1. Sn2GeSi (space group P3m1): PET-MAD-S 1.6 (machine-learned potential) second-order elastic constant C44 22.16 GPa, isotropic Poisson ratio (VRH) 0.291, empirical Vickers hardness estimate 3.846 GPa, polycrystalline longitudinal sound velocity 4.167 km/s, polycrystalline transverse sound velocity 2.261 km/s, elastic-constant Debye temperature T_D 246.8 K
2. Hf2PdAu (space group Fm-3m): HSE second-order elastic constant C44 40.70 GPa, isotropic Poisson ratio (VRH) 0.430
3. CuRhPt4Al6 (space group I4/mmm): PET-OMat-S (machine-learned potential) second-order elastic constant C44 75.29 GPa, isotropic Poisson ratio (VRH) 0.385, polycrystalline longitudinal sound velocity 4.137 km/s, polycrystalline transverse sound velocity 1.789 km/s, elastic-constant Debye temperature T_D 246.8 K
4. Ag-La-Zn compound Ag2LaZn3 (space group P6/mmm): PET-OMat-S (machine-learned potential) second-order elastic constant C44 30.76 GPa, isotropic Poisson ratio (VRH) 0.299, polycrystalline longitudinal sound velocity 3.910 km/s, polycrystalline transverse sound velocity 2.095 km/s, elastic-constant Debye temperature T_D 257.6 K
5. ZrNbTiN3 (space group P6322): MACE-MPA-0 (machine-learned potential) second-order elastic constant C44 92.88 GPa, isotropic Poisson ratio (VRH) 0.320, polycrystalline longitudinal sound velocity 8.107 km/s, polycrystalline transverse sound velocity 4.168 km/s, elastic-constant Debye temperature T_D 621.9 K
6. Mg-Rh-Cu-In compound Mg3Rh2CuIn3 (space group P-62m): PET-OMat-S (machine-learned potential) second-order elastic constant C44 42.66 GPa, isotropic Poisson ratio (VRH) 0.316, polycrystalline longitudinal sound velocity 4.319 km/s, polycrystalline transverse sound velocity 2.242 km/s, elastic-constant Debye temperature T_D 284.9 K
7. tin mercury selenide (SnHg4Se5) (space group I-4): MACE-MPA-0 (machine-learned potential) second-order elastic constant C44 1.79 GPa, isotropic Poisson ratio (VRH) 0.466, polycrystalline longitudinal sound velocity 2.305 km/s, polycrystalline transverse sound velocity 0.585 km/s, elastic-constant Debye temperature T_D 62.17 K
8. Al3AsSb2 (space group P6_3mc): PET-OMat-S (machine-learned potential) second-order elastic constant C44 25.82 GPa, isotropic Poisson ratio (VRH) 0.258, empirical Vickers hardness estimate 4.607 GPa, polycrystalline longitudinal sound velocity 4.860 km/s, polycrystalline transverse sound velocity 2.777 km/s, elastic-constant Debye temperature T_D 302.8 K
9. strontium lanthanum nickel antimonide (SrLaNi2Sb2) (space group P-3m1): SevenNet-l3i5 (machine-learned potential) second-order elastic constant C44 31.11 GPa, isotropic Poisson ratio (VRH) 0.318, polycrystalline longitudinal sound velocity 3.975 km/s, polycrystalline transverse sound velocity 2.053 km/s, elastic-constant Debye temperature T_D 235.8 K
10. tin oxide (SnO2) (space group Fddd): GGA-PBEsol second-order elastic constant C44 37.15 GPa, highest phonon frequency at q = 0 for the cell used in the calculation 724.3 1/cm, isotropic Poisson ratio (VRH) 0.352, polycrystalline longitudinal sound velocity 6.017 km/s, polycrystalline transverse sound velocity 2.875 km/s, elastic-constant Debye temperature T_D 401.5 K [measured: SnO2 (P42/mnm): Poisson's ratio = 0.291 (polycrystal, 293 K); SnO2 (cassiterite, P42/mnm): longitudinal speed of sound = 6.95 km/s; SnO2 (rutile, P42/mnm): transverse speed of sound = 3.75 km/s (polycrystal), Debye temperature = 563 K]
11. NbAsP (space group P4/nmm): PET-OMat-S (machine-learned potential) second-order elastic constant C44 81.07 GPa, isotropic Poisson ratio (VRH) 0.255, polycrystalline longitudinal sound velocity 6.207 km/s, polycrystalline transverse sound velocity 3.558 km/s, elastic-constant Debye temperature T_D 464.5 K
12. Zr-Ag-Zn compound ZrAgZn2 (space group F-43m): HISS second-order elastic constant C44 54.89 GPa, isotropic Poisson ratio (VRH) 0.360, polycrystalline longitudinal sound velocity 4.424 km/s, polycrystalline transverse sound velocity 2.071 km/s, elastic-constant Debye temperature T_D 269.9 K